Ni3In (Pm-3m) (+2% uniaxial strain along [110]) was studied in MACE-MPA-0 (machine-learned potential), where its lowest zone-center optical phonon frequency (negative if imaginary) equals 108.8 cm-1. Within HSE06, AlCd2AgTe4 (I-42m) is found to have a lowest zone-center optical phonon frequency (negative if imaginary) of 35.71 cm-1. Within PET-MAD-S 1.6 (machine-learned potential), LaMgNS (R3m) is found to have a lowest zone-center optical phonon frequency (negative if imaginary) of 118.5 cm-1. Within PBEsol, La2N (P4/mmm) is found to have a lowest zone-center optical phonon frequency (negative if imaginary) of 91.42 cm-1, an e-ph resistivity at 300 K (I ∥ ab) of 32.73 uOhm cm, a phonon-induced electrical resistivity in the c direction at 300 K of 45.93 uOhm cm, a total EPC strength λ of 0.820 and an electron mean free path λ (300 K) of 3.515 nm. Within PBEsol, BeCu2 (I4/mmm) is found to have a lowest zone-center optical phonon frequency (negative if imaginary) of 188.5 cm-1, an e-ph resistivity at 300 K (I ∥ ab) of 3.762 uOhm cm, a phonon-induced electrical resistivity in the c direction at 300 K of 5.203 uOhm cm, a total EPC strength λ of 0.260 and an electron mean free path λ (300 K) of 18.11 nm. Within HSE03, InScTe2 (P6_3/mmc) is found to have a lowest zone-center optical phonon frequency (negative if imaginary) of 34.00 cm-1. Within PBEsol, Ta2MoCo (P4/mmm) is found to have a lowest zone-center optical phonon frequency (negative if imaginary) of 88.27 cm-1. Within rVV10, hexagonal Ge2Bi2Te5 is found to have a lowest zone-center optical phonon frequency (negative if imaginary) of -54.62 cm-1.